DFT results

- the gas-phase dissociation CuH(acac)⁺ (rearranged) → Cu(acac)⁺ + H, acac: acetylacetonato: ωB97M-V//ωB97X-D3(BJ) (remark: not checked against measurements) dissociation energy at 0 K 3.30 eV
- single Pd atom on unsupported 1H-phase MoTe2 monolayer with one substitutional O at an upper-face Te site: r2SCAN+rVV10 (remark: not checked against measurements) penetration barrier from above, relative to the landing site 1.29 eV, Eb(bottom→top) through the sheet, referenced to the landing site 1.49 eV
- ruthenium–rhenium neutral-atom pair in isolation, lowest-energy state found, with respect to the isolated atoms: scalar-relativistic r2SCAN (remark: not checked against measurements) interaction energy at a separation of 0.35 Å 10939.3 eV, interaction energy at a separation of 0.4 Å 7489.2 eV, interaction energy at a separation of 0.45 Å 5200.9 eV, interaction energy at a separation of 0.5 Å 3665.7 eV, interaction energy at a separation of 0.6 Å 1963.6 eV, interaction energy at a separation of 0.7 Å 1121.4 eV
- gaseous InH(NHtBu), name: (tert-butylamido)hydridoindium: ωB97M-V//ωB97X-D3(BJ) (remark: not checked against measurements) electron affinity E(optimized neutral) − E(optimized anion) 1.62 eV
- Mg single atom + V_Se(top) + V_Se(bottom), same column, in free-standing 1H-WSe2 monolayer: rev-vdW-DF2 on r2SCAN+rVV10 geometries (remark: not checked against measurements) barrier to cross the sheet from its landing position 2.67 eV
- indium gallium oxide (amorphous, 1 In per 1 Ga), H atom (neighbours In at 1.87 Å (which has 4 O), In at 1.96 Å (4 O); nearest O at 2.57 and 2.68 Å) at an O vacancy holding one H (charge +1; as H on metal; the missing O was bonded to 3 In; nearest metals In at 2.0 Å, In at 2.1 Å, In at 2.5 Å, Ga at 3.2 Å and In at 3.5 Å): LAK on r2SCAN geometries (remark: such values missed their lab check, which had only other elements; a learned potential made the glass) C_Q (e²qQ/h) of ²H 0.057 MHz, ηQ 0.23
- bare TiN(100) surface, RuO4 adsorbed on a full inhibitor layer of butylamine (bound by BuNH2 → C4H10N* + ½ H2; 5.6 per nm²), less one molecule per cell,, 1.78 nm² surface unit cell: rev-vdW-DF2//r2SCAN+rVV10 (remark: not checked against measurements; the adsorbed precursor has a lower state, perhaps behind a barrier) adsorption energy of the intact molecule, negative when bound -2.63 eV
- F occupying the oxygen site in amorphous 5:1:6 In-Ga-Zn oxide, site-averaged, Fermi level at the conduction band minimum (n-type limit), ½F2 and ½O2 references: HISS (remark: a learned potential made the glass; not checked against measurements; some sites trap no further electrons) formation energy in charge state +1 -0.96 eV
- near-interfacial Sn-on-In defect (H added) in Al2O3 (amorphous) on In2O3(001) (bixbyite), 3.7 Å from interface 1, on the bixbyite In2O3 side: HISS (remark: one site in one model; not checked against measurements) H binding energy Eb (vs. free atom, EF at the bixbyite In2O3 VBM, positive = bound) 5.12 eV, binding energy relative to an isolated H atom with the Fermi level at midgap of bixbyite In2O3 (positive = bound) 3.35 eV, H binding energy relative to the gas-phase atom (positive when bound, electron chemical potential at the CBM of bixbyite In2O3) 1.57 eV
- CH3C(O)2CHC(CH)O* on Mo(110): optB88-vdW//rev-vdW-DF2 (remark: the same calculation in rev-vdW-DF2 missed its lab check) ΔEf (vs. CH4(g), H2O(g), H2(g)) 2.26 eV
- hydroxylated monoclinic ZrO2(-111), with 4.5 bridging OH per nm², reaction [C4H8O]H* + Ru(EtCp)2 → [C4H8O]Ru(EtCp)* + EtCpH (Ru(EtCp)2 = bis(ethylcyclopentadienyl)ruthenium) at a full inhibitor layer of butanal (bound by butanal + H* → C4H9O*; 3.0 per nm²), less one molecule per cell,, 1.33 nm² cell: r2SCAN+rVV10 (remark: an unconfirmed saddle) Bader charge on the reacting H atom in the transition state 0.38 e, Bader charge on the reacting O atom in the transition state -1.13 e, Bader charge on the reacting Ru atom in the transition state 0.79 e, Bader charge on the reacting C atom in the transition state -0.17 e
- gas-phase dissociative electron attachment e⁻ + SiH2(OMe2) → SiH2⁻ + Me2O: CCSD(T)//ωB97X-D3(BJ) (remark: not checked against measurements) minimum energy thermochemically required for the reaction at 0 K -0.24 eV
- aqueous reaction CH6O6Si4 (SMILES C[Si]12O[SiH]3O[SiH](O[SiH](O3)O1)O2) + HF → CH7FO6Si4 (SMILES C[Si]1(F)O[SiH]2O[SiH](O)O[SiH](O2)O1), 1 M undissociated species in pure water, implicit solvent only: r2SCAN-D4/SMD//B3LYP-D4 (remark: checked against only a few measurements; the continuum hydrates HF too weakly) ΔG at 25 °C -83.4 kJ mol⁻¹
- amorphous In-Ga-Zn oxide (In:Ga:Zn = 4:2:3), Zn atom (bonded to 5 O; 3.77 Å from the defect) at an O vacancy (charge +2; the missing O was bonded to 2 In and 2 Zn; nearest metals In at 2.2 Å, Zn at 2.3 Å, Zn at 2.4 Å, In at 2.5 Å and In at 3.4 Å): r2SCAN (remark: not checked against measurements; a learned potential made the glass; without the cell's charged background, about 0.2 eV higher per unit of positive charge; with the core hole its sign may differ) Zn 1s binding energy shift without final-state effects, relative to the Zn average in the defect-free film 0.04 eV, initial-state Zn 1s core-level binding energy shift relative to the same atom in the defect-free structure 0.15 eV
- amorphous In-Ga-Zn oxide (In:Ga:Zn = 1:3:6), O atom (bonded to 2 Ga and 2 Zn; 3.80 Å from the defect) at interstitial H (charge -1; as a hydroxyl; nearest metals Zn at 2.4 Å, Zn at 2.4 Å, Zn at 2.6 Å, Ga at 2.7 Å and Ga at 2.8 Å): r2SCAN (remark: not checked against measurements; a learned potential made the glass; metals trap two of the electrons, and in HSE06 such forms are almost never as stable as charge +1; includes a lasting rearrangement of the glass; without the cell's charged background, about 0.2 eV higher per unit of positive charge; with the core hole its sign may differ) O 1s binding energy shift without final-state effects, relative to the O average in the defect-free film 0.45 eV, initial-state O 1s core-level binding energy shift relative to the same atom in the defect-free structure -0.12 eV
- gas-phase dissociation nBu → 1-C4H8 + H, parent molecule: butyl radical: CCSD(T)//ωB97X-D3(BJ) (remark: not checked against measurements) bond dissociation energy (BDE) at 0 K 1.39 eV
- SiO2 on Si(110), Si dangling bond (backed by three Si, a centre of the Pb family) near the interface, 0.7 Å into the Si from interface 2, total charge 0, reaction: Si• + H2 → Si-H + H: HSE06 (remark: one path at one site in one model; the bonds that change differ from those named; the released atom ends up bonded, not free; this method missed its lab check) activation energy of the forward reaction 0.96 eV, back-reaction barrier, Eb,rev 0.61 eV, reaction energy 0.35 eV
- interstitial F in amorphous Ga-Zn oxide (Ga:Zn = 2:1), at a site where it rests at charge -1 as a fluoride ion, with F bonded to Ga at 2.05 Å, Ga at 2.05 Å, Fermi level at the conduction band minimum, against ½F2: HSE06 (relaxed in HSE06) (remark: a learned potential made the glass; not checked against measurements; one site in one model) formation energy in charge state -1 -3.43 eV
- CoSi2 (Fm-3m), free-standing 1.2 nm diameter [100] nanowire, 48 atoms per repeat, as Co16Si32: PBEsol on rescaled r2SCAN geometries (remark: functionals differ widely on its moments; its moments gain little, and may vanish with more k-points) maximum atomic magnetic moment 0.00 μ_B
- the reaction SiF2I2* → SiFI2* + F* on Si-terminated PtSi(011) (axes b < a < c): r2SCAN+rVV10//rev-vdW-DF2 (remark: not checked against measurements) reaction energy for separately adsorbed reactants and products -1.55 eV
- Ir(111) surface with a 1/4 ML (2×2) oxygen overlayer in fcc hollow sites, C atom (in CH3Zn; bonded to 3 H and Zn) of reacted ZnMe2 (split into CH3Zn (on Ir) and CH3 (on Ir)), adsorbed at a surface density of 0.98 × 10¹⁴ per cm²: r2SCAN ΔSCF on r2SCAN+rVV10 geometries (remark: its lab check passed, but had no case like this; other products may be lower) C 1s core-electron binding energy (CEBE) from EF on a scale anchored to one measured line 282.63 eV
- a free-standing (110) film of 16 cation layers cut from zinc blende (F-43m) GaN, indexed on a 4.5 × 4.5 × 4.5 Å cell, bare: r2SCAN+rVV10 (remark: not checked against measurements) d_1,2 (cation layers numbered from the surface, mean of both surfaces) 1.340 angstrom, d_2,3 (cation layers numbered from the surface, mean of both surfaces) 1.653 angstrom, d_3,4 (cation layers numbered from the surface, mean of both surfaces) 1.570 angstrom, d_4,5 (cation layers numbered from the surface, mean of both surfaces) 1.597 angstrom, d_5,6 (cation layers numbered from the surface, mean of both surfaces) 1.588 angstrom, d_6,7 (cation layers numbered from the surface, mean of both surfaces) 1.590 angstrom
- low-density amorphous structure of InGaZnO4 at 5.53 grams per cubic centimetre, O atom (bonded to 2 In, 1 Ga and 1 Zn; 3.81 Å from the defect) at an O vacancy holding one H (charge -1; as H on metal; the missing O was bonded to 3 In and 1 Ga; nearest metals Zn at 1.4 Å, In at 1.8 Å, In at 2.3 Å, Ga at 3.0 Å and Ga at 3.5 Å): LAK on r2SCAN geometries (remark: such values missed their lab check; a learned potential made the glass; metals trap two of the electrons, and in HSE06 such forms are almost never as stable as charge +1; includes a lasting rearrangement of the glass) C_Q (e²qQ/h) of ¹⁷O -1.78 MHz
- beta-Si3N4, Ge–vacancy complex (Ge_{Si}–V_{N}), N site with 3 Si ligands, mean bond length 1.73 Å, net spin moment 0 μB when the charge is +3 and 1 μB when it is +2: r2SCAN (remark: one charge is never the lowest (negative U); one charge would lose its carrier to a band; such energies were too low in their lab check) Eem^vert (e⁻ capture, initial q = +3) 2.91 eV, vertical optical transition energy for hole ionization at q = +3 2.08 eV
- gaseous BF3(thf), name: trifluoro(tetrahydrofuran)boron: r2SCAN-D4//ωB97X-D3(BJ) (remark: not checked against measurements) vertical ionization potential 11.01 eV, AIE (cation is a loosely bound fragment complex) 9.49 eV
- 1L CuInP2S6 (CuInP2S6 structure type), at -2% biaxial strain, uniform polarization reversal at fixed lattice, starting with the dipole pointing up, s is the path length over all atoms: r2SCAN+rVV10 (remark: not checked against measurements) energy relative to the start at s = 0.24 Å 21.8 meV per 10-atom cell, energy relative to the start at s = 0.48 Å 65.5 meV per 10-atom cell, energy relative to the start at s = 0.71 Å 110.6 meV per 10-atom cell, energy relative to the start at s = 0.95 Å 147.6 meV per 10-atom cell, energy relative to the start at s = 1.17 Å 172.6 meV per 10-atom cell, energy relative to the start at s = 1.43 Å 183.3 meV per 10-atom cell
- BN (#216), Mn on the B site (Mn_{B}), minimum-energy configuration at every charge state: DD-r2SCAN (remark: not checked against measurements) relaxation volume in charge state -1 with the Fermi level at the valence band maximum 11.9 Å3, relaxation volume at charge -1, Fermi level at the bottom of the conduction band 11.3 Å3, dΔE_f/dε for (001) in-plane biaxial strain (positive in tension), q = -1, εF = 0 at the VBM -477 meV/%, ∂E_form/∂ε for [110] uniaxial loading with free lateral relaxation, tensile strain positive, charge -1, Fermi energy at the VBM -241 meV/%
- substitutional Al on the Si sublattice at the (211) twin boundary in C11b MoSi2, area per solute atom of 0.85 nm²: PBEsol (remark: not checked against measurements) solute binding energy at the most stable site relative to a substitutional site in bulk MoSi2, negative if bound -0.62 eV
- gaseous AlCl(OSiH3)⁺, singlet, cation of: chloro(siloxo)aluminium: ωB97X-D3(BJ) r(Al-Cl) 1.997 angstrom, r(Al-O) 1.602 angstrom, angle between the Al–Cl and Al–O bonds 180 deg
- gaseous HfCp2Cl2, name: dichlorobis(cyclopentadienyl)hafnium: ωB97M-V without VV10//ωB97X-D3(BJ) permanent dipole moment (PDM) 4.63 D
- gas-phase dissociative ionization e⁻ + SnMe(NMe2)3 → Sn(NMe2)3 + CH3⁺ + 2 e⁻: ωB97M-V//ωB97X-D3(BJ) (remark: not checked against measurements) minimum energy thermochemically required for the reaction at 0 K 12.46 eV
- free-standing (001) slab of polar orthorhombic (Pca21) HfO2 with 6 cation layers, polar axis along c, uptake of 2 HCl per face per 26 Å² cell, face polarity as cut: r2SCAN on r2SCAN+rVV10 geometries (remark: not checked against measurements; the film left that phase as it relaxed, and what it became depends on the search; sensitive to the arrangement of H) vacuum level step across the film (positive-polarization side minus negative-polarization side) -0.01 eV